BaTiV2O8 (C2/m), holes; r²SCAN + spin-orbit coupling; S (300 K, doping 1e+18 cm⁻³) 669 uV/K; S (300 K, doping 1e+19 cm⁻³) 471 uV/K; S (300 K, doping 1e+20 cm⁻³) 275 uV/K; S (300 K, doping 1e+21 cm⁻³) 94 uV/K
Al2Ca3P4 (C2/c, #15), free holes; HSE06 + spin-orbit coupling; S (300 K, doping 1e+18 cm⁻³) 399 uV/K; S (300 K, doping 1e+19 cm⁻³) 210 uV/K; S (300 K, doping 1e+20 cm⁻³) 71 uV/K; S (300 K, doping 1e+21 cm⁻³) 21 uV/K
PdNi3TiZr2As4 (Pm, #6), electron carriers; r²SCAN + spin-orbit coupling (remark: The undoped crystal's own electrons and holes change the coefficient by 10 μV/K or more up to 10²¹ per cm³ at 300 K, up to 10²¹ at 600 K and up to 10²¹ at 900 K, and the second set's often at heavier doping and lower temperature too. Those values hang on the overlap, and on giving electrons and holes the same relaxation time. r2SCAN can close a real gap. HSE06 gives these bands no gap); S (300 K, doping 1e+18 cm⁻³) -4 uV/K; S (300 K, doping 1e+19 cm⁻³) -4 uV/K; S (300 K, doping 1e+20 cm⁻³) -12 uV/K; S (300 K, doping 1e+21 cm⁻³) -60 uV/K
B1 scandium monoarsenide, electron carriers; r²SCAN + spin-orbit coupling (remark: The undoped crystal's own electrons and holes change the coefficient by 10 μV/K or more up to 10²¹ per cm³ at 300 K, up to 10²¹ at 600 K and up to 10²¹ at 900 K, and the second set's often at heavier doping and lower temperature too. Those values hang on the overlap, and on giving electrons and holes the same relaxation time. r2SCAN can close a real gap. HSE06 gives these bands no gap); S (300 K, doping 1e+18 cm⁻³) -5 uV/K; S (300 K, doping 1e+19 cm⁻³) -5 uV/K; S (300 K, doping 1e+20 cm⁻³) -5 uV/K; S (300 K, doping 1e+21 cm⁻³) -8 uV/K
ordered Mg0.2Hg0.4Cd0.4Te (I-4m2, #119), electron carriers; r²SCAN + spin-orbit coupling (remark: The undoped crystal's own electrons and holes change the coefficient by 10 μV/K or more up to 10¹⁸ per cm³ at 900 K, and the second set's often at heavier doping and lower temperature too. Those values hang on the gap, and on giving electrons and holes the same relaxation time. r2SCAN usually makes a gap too narrow. HSE06 gives these bands a gap of 0.77 eV); S (300 K, doping 1e+18 cm⁻³) -165 uV/K; S (300 K, doping 1e+19 cm⁻³) -55 uV/K
ZnY2BaO5 (Pnma, #62), electron carriers; r²SCAN + spin-orbit coupling; S (300 K, doping 1e+18 cm⁻³) -549 uV/K; S (300 K, doping 1e+19 cm⁻³) -354 uV/K; S (300 K, doping 1e+20 cm⁻³) -181 uV/K; S (300 K, doping 1e+21 cm⁻³) -42 uV/K
C14H24Ag2F4O4S4 (P-1, #2), electron carriers; r²SCAN + spin-orbit coupling (remark: The electrons are so heavy that they may hop rather than move in bands, which the calculation assumes); S (300 K, doping 1e+18 cm⁻³) -690 uV/K; S (300 K, doping 1e+19 cm⁻³) -491 uV/K; S (300 K, doping 1e+20 cm⁻³) -293 uV/K; S (300 K, doping 1e+21 cm⁻³) -89 uV/K
scotlandite (lead(II) sulfite), free holes; r²SCAN + spin-orbit coupling; S (300 K, doping 1e+18 cm⁻³) 609 uV/K; S (300 K, doping 1e+19 cm⁻³) 411 uV/K; S (300 K, doping 1e+20 cm⁻³) 216 uV/K; S (300 K, doping 1e+21 cm⁻³) 62 uV/K
Cu2Al2TeSe3 (C2), electrons; HSE06 + spin-orbit coupling; S (300 K, doping 1e+18 cm⁻³) -273 uV/K; S (300 K, doping 1e+19 cm⁻³) -107 uV/K; S (300 K, doping 1e+20 cm⁻³) -29 uV/K
Ca2Sb (I4/mmm, #139), free holes; r²SCAN + spin-orbit coupling (remark: The undoped crystal's own electrons and holes change the coefficient by 10 μV/K or more up to 10²⁰ per cm³ at 300 K, up to 10²¹ at 600 K and up to 10²¹ at 900 K, and the second set's often at heavier doping and lower temperature too. Those values, of which some even have their sign reversed, hang on the gap, and on giving electrons and holes the same relaxation time. r2SCAN usually makes a gap too narrow. HSE06 gives these bands a gap of 0.43 eV); S (300 K, doping 1e+18 cm⁻³) -55 uV/K; S (300 K, doping 1e+19 cm⁻³) 16 uV/K; S (300 K, doping 1e+20 cm⁻³) 216 uV/K; S (300 K, doping 1e+21 cm⁻³) 79 uV/K
MgSi2B12 (Pnma, #62), electron carriers; r²SCAN + spin-orbit coupling; S (300 K, doping 1e+18 cm⁻³) -514 uV/K; S (300 K, doping 1e+19 cm⁻³) -318 uV/K; S (300 K, doping 1e+20 cm⁻³) -141 uV/K; S (300 K, doping 1e+21 cm⁻³) -43 uV/K
lithium hexahydridoplatinate(IV) (Li2PtH6) (Fm-3m, #225), electron carriers; r²SCAN + spin-orbit coupling; S (300 K, doping 1e+18 cm⁻³) -474 uV/K; S (300 K, doping 1e+19 cm⁻³) -279 uV/K; S (300 K, doping 1e+20 cm⁻³) -109 uV/K; S (300 K, doping 1e+21 cm⁻³) -26 uV/K
nalipoite (Li2NaPO4), free holes; HSE06 + spin-orbit coupling (remark: The holes are so heavy that they may hop rather than move in bands, which the calculation assumes); S (300 K, doping 1e+18 cm⁻³) 763 uV/K; S (300 K, doping 1e+19 cm⁻³) 565 uV/K; S (300 K, doping 1e+20 cm⁻³) 367 uV/K; S (300 K, doping 1e+21 cm⁻³) 174 uV/K
Sc2TeSe2 (Immm, #71), free holes; HSE06 + spin-orbit coupling; S (300 K, doping 1e+18 cm⁻³) 333 uV/K; S (300 K, doping 1e+19 cm⁻³) 153 uV/K; S (300 K, doping 1e+20 cm⁻³) 55 uV/K; S (300 K, doping 1e+21 cm⁻³) 38 uV/K
VMg2BiO6 (Cmcm, #63), electron carriers; r²SCAN + spin-orbit coupling; S (300 K, doping 1e+18 cm⁻³) -600 uV/K; S (300 K, doping 1e+19 cm⁻³) -402 uV/K; S (300 K, doping 1e+20 cm⁻³) -205 uV/K; S (300 K, doping 1e+21 cm⁻³) -43 uV/K
SnAg2CaS4 (I-42m, #121), free holes; HSE06 + spin-orbit coupling; S (300 K, doping 1e+18 cm⁻³) 607 uV/K; S (300 K, doping 1e+19 cm⁻³) 411 uV/K; S (300 K, doping 1e+20 cm⁻³) 229 uV/K; S (300 K, doping 1e+21 cm⁻³) 98 uV/K